EuO₈P₂Ru [C2/m, no. 12] / r2SCAN meta-GGA / ħω_p: 0.51 eV / vF,rms: 0.38 ×10⁵ m/s / product of electrical resistivity ρ and carrier mean free path λ: 101 ×10⁻¹⁶ Ω m² / minimum unscreened plasma frequency: 0.01 eV / maximum plasma frequency: 0.64 eV / resistivity–mean free path product along the best axis: 60.1 ×10⁻¹⁶ Ω m²